An O atom (bonded to H and C; donating an H bond to O) of intact adsorbed acetic acid on hydroxylated m-HfO2(-111) slab with 2.3 singly coordinated and 2.3 bridge-bonded OH groups per nm² of surface (coverage 0.76 × 10¹⁴ cm⁻²) was studied in r2SCAN on r2SCAN+rVV10 geometries (remark: at best metastable, as a reacted form is lower), where its Bader effective charge of oxygen in the ground state equals -1.24 e, its O Bader charge (core-hole state, incl. hole charge) equals -0.71 e and its adsorbate's uptake of Bader electrons in response to core ionisation (overstates the charge transfer) equals 0.18.
C on Al's site next to F on O's site in alpha-Al2O3 (space group R-3c) (charge +2) was studied in r²SCAN, where its mean Bader charge on 2 O atoms at 1.6 Å from the defect centre equals -1.38 e, its QTAIM charge of a single Al atom 2.2 Å away from the defect centre equals 2.52 e, its QTAIM charge of a single O atom 2.3 Å away from the defect centre equals -1.64 e, its Bader charge of one O atom 2.4 Å from the defect center (lower value of the 2 types at that distance) equals -1.64 e, its Bader charge on a single O atom at 2.4 Å from the defect centre, the higher of 2 distinct values there equals -1.38 e and its QTAIM charge of a single Al atom 2.5 Å away from the defect centre equals 2.52 e.
An O atom (in H2O, which has no bond to the surface; bonded to 2 H; accepting an H bond from N, donating an H bond to N) of reacted H2O2 (split into H2O (with no bond to the surface) and O (on Si)) on Si(100)-2×1 surface saturated with H–Si–Si–NH2 dimers, all oriented the same way within a row (coverage 0.85 × 10¹⁴ cm⁻²) was studied in r2SCAN on r2SCAN+rVV10 geometries (remark: other products may be lower), where its Bader effective charge of oxygen in the ground state equals -1.29 e, its O Bader charge (core-hole state, incl. hole charge) equals -0.80 e and its adsorbate's uptake of Bader electrons in response to core ionisation (overstates the charge transfer) equals 0.18.
Aluminum on the silicon site in hafnon (HfSiO4) (defect charge of -1) was studied in r²SCAN, where its mean Bader charge on 4 O atoms at 1.7 Å from the defect centre equals -1.42 e, its mean Bader charge on 2 Hf atoms at 3.0 Å from the defect centre equals 2.73 e, its mean Bader charge on 4 O atoms at 3.3 Å from the defect centre equals -1.48 e, its mean Bader charge on 5 O atoms at 3.5 Å from the defect centre equals -1.49 e, its mean Bader charge on 2 Hf atoms at 3.6 Å from the defect centre equals 2.72 e and its QTAIM charge of a single Si atom 3.6 Å away from the defect centre equals 3.19 e.
Within r2SCAN on r2SCAN+rVV10 geometries, an O atom (bonded to C and Si) of gaseous methoxytrimethylsilane (SiMe3(OMe)) (isolated molecule) is found to have a Bader effective charge of oxygen in the ground state of -1.39 e and an O Bader charge (core-hole state, incl. hole charge) of -0.77 e.
Within r²SCAN, nitrogen on the oxygen site neighboring an indium vacancy defect in InGaZnO4 (space group P2/m) (Ga and Zn ordered in rows, charge +2, on the In site with 6 O at 2.15 to 2.21 Å and the O site with 1 Ga at 1.94 Å and 3 In at 2.21 to 2.23 Å, atom: O with 1 N at 1.27 Å and 2 In at 2.38 to 2.45 Å, 1.3 Å from the defect) is found to have a ground-state partial charge on oxygen from Bader analysis of -0.69 e and a change in O Bader charge relative to the perfect crystal of 0.59 e.
An O atom (in C4H9Cl2HfO; bonded to C and Hf; accepting an H bond from O) of the adsorbed product of the step O-HfCl3* + tBuOH → O-HfCl2(OtBu)* + HCl (earlier: HfCl4 binds at O-H and loses Cl as HCl) on α-cristobalite SiO2(101) with 4.9 single silanols per nm² (coverage 0.61 per nm²) was studied in r2SCAN on r2SCAN+rVV10 geometries (remark: the product may have lower forms), where its Bader effective charge of oxygen in the ground state equals -1.18 e, its O Bader charge (core-hole state, incl. hole charge) equals -0.70 e and its adsorbate's uptake of Bader electrons in response to core ionisation (overstates the charge transfer) equals 0.16.
Within r²SCAN, oxygen at an interstitial site in W (space group Im-3m) (most favorable position, O 4-fold coordinated by W) is found to have a partial charge on oxygen from Bader analysis of -1.27 e and an O Bader volume of 7.5 Å^3.
Within r2SCAN on r2SCAN+rVV10 geometries, an O atom (bonded to H and C, and to Ti of the surface; donating an H bond to N) of intact adsorbed iPrOH on bare TiN (100) substrate (coverage 0.86 × 10¹⁴ cm⁻²) is found to have a Bader effective charge of oxygen in the ground state of -1.24 e.
Within r²SCAN, aluminum on the zinc site neighboring nitrogen on the oxygen site in wurtzite ZnO (charge 0, atom: O with 1 Al at 1.81 Å and 3 Zn at 2.01 to 2.05 Å, 1.8 Å from the defect) is found to have a ground-state partial charge on oxygen from Bader analysis of -1.43 e and a change in O Bader charge relative to the perfect crystal of -0.16 e.
An O atom (bonded to C, and to Ru of the surface; one of 3 alike) of intact adsorbed W(CO)6 on pristine Ru(0001) (coverage 0.99 × 10¹⁴ cm⁻²) was studied in r2SCAN on r2SCAN+rVV10 geometries (remark: at best metastable, as a reacted form is lower), where its Bader effective charge of oxygen in the ground state equals -1.13 e, its O Bader charge (core-hole state, incl. hole charge) equals -0.76 e, its adsorbate's uptake of Bader electrons in response to core ionisation (overstates the charge transfer) equals 0.88 and its initial-state O 1s CLS range over like atoms (max − min) equals 0.43 eV.
An O atom (in ClMoO2; bonded to Mo, and to Ga of the surface; one of 2 alike) of the adsorbed product of the step MoO2Cl2 → MoO2Cl* + Cl* on bare GaAs(110) (coverage 0.74 per nm²) was studied in r2SCAN on r2SCAN+rVV10 geometries (remark: the product may have lower forms; less sure, as electrons probably drifted into a level that the hole pulls down), where its O Bader charge (core-hole state, incl. hole charge) equals -0.65 e and its adsorbate's uptake of Bader electrons in response to core ionisation (overstates the charge transfer) equals 0.61.
Fluorine on the oxygen site in argutite (GeO2) (defect charge of +1) was studied in r²SCAN, where its QTAIM charge of a single O atom 3.2 Å away from the defect centre equals -1.29 e, its mean Bader charge on 2 O atoms at 3.8 Å from the defect centre equals -1.29 e and its QTAIM charge of a single O atom 3.9 Å away from the defect centre equals -1.30 e.
An O atom (bonded to H and Si) of gaseous silanol (SiH3(OH)) (isolated molecule) was studied in r2SCAN on r2SCAN+rVV10 geometries, where its Bader effective charge of oxygen in the ground state equals -1.44 e and its O Bader charge (core-hole state, incl. hole charge) equals -0.83 e.
Within r2SCAN on r2SCAN+rVV10 geometries, a surface O atom (bonded to 4 Zr; 3.2 Å below the surface's top heavy atom; one of 6 alike) of hydroxylated monoclinic ZrO2(-111), with 2.3 terminal OH, 2.3 bridging OH and 2.3 H2O per nm² is found to have a Bader effective charge of oxygen in the ground state of -1.35 e and an O Bader charge (core-hole state, incl. hole charge) of -0.84 e.
An O atom (in CO; bonded to C, and to Ti of the surface) of reacted CoCp(CO)2 (split into C5H5Co (on Si and Ti), CO (on Ti) and CO (on Si and Ti)) on bare C54-TiSi2(001) (coverage 0.64 per nm²) was studied in r2SCAN on r2SCAN+rVV10 geometries (remark: the thin slab distorts; the surface is metastable, as it has a lower form; other products may be lower), where its Bader effective charge of oxygen in the ground state equals -1.17 e, its O Bader charge (core-hole state, incl. hole charge) equals -0.76 e and its adsorbate's uptake of Bader electrons in response to core ionisation (overstates the charge transfer) equals 0.87.